DFT results

TiSi2 (Fddd), Co on Ti's site, with a the shortest axis and c the longest | RPBE (remark: not checked against measurements) | formation energy relative to that of Co's most stable site (extreme Ti-rich limit, where a native defect costs no energy): 1.14 eV | formation energy relative to that of Co's most stable site (extreme Si-rich limit, where a native defect costs no energy): 0.00 eV | formation energy relative to that of Co's most stable site (chemical potentials midway between their two extremes): 0.00 eV
NiSi2 (nickel disilicide) (#225), Co in an interstitial position (Co_i) | GGA-PBEsol (remark: not checked against measurements; the real crystal may never be dilute in its defects) | formation energy relative to that of Co's most stable site (extreme Ni-rich limit, where a native defect costs no energy): 2.00 eV | formation energy relative to that of Co's most stable site (extreme Si-rich limit, where a native defect costs no energy): 3.42 eV | formation energy relative to that of Co's most stable site (chemical potentials midway between their two extremes): 2.71 eV
Ni2Al3 (#164), Al-site Co (Co_Al), aluminum site, Wyckoff 1a | GGA-PBEsol (remark: not checked against measurements) | formation energy relative to that of Co's most stable site (extreme Ni-rich limit, where a native defect costs no energy): 2.18 eV | formation energy relative to that of Co's most stable site (extreme Al-rich limit, where a native defect costs no energy): 3.56 eV | formation energy relative to that of Co's most stable site (chemical potentials midway between their two extremes): 2.80 eV